With r2SCAN with independent particles and HSE06's gap, where absorption reaches 1 per μm, we obtain for LuAlF6 in R-3 (gap: HSE06, wavelength: 589, thickness: 500) (remark: by direct transitions alone, 0.12 eV above the indirect gap) a photon energy at which absorption reaches 1 per μm of 9.89 eV.

Calculations on tetragonal Mg2Pd5CdPb2 in I4/m, #87 with r²SCAN yield an energy of formation of -0.46 eV/atom.

With r²SCAN, we obtain for tetragonal LiPt4Be2 in P4/mmm, #123 a volume of 12.6 Å³/atom.

Calculations on cubic Ba2PdThO6 in Fm-3m, #225 with HSE06 yield a volume of 15.2 Å³/atom.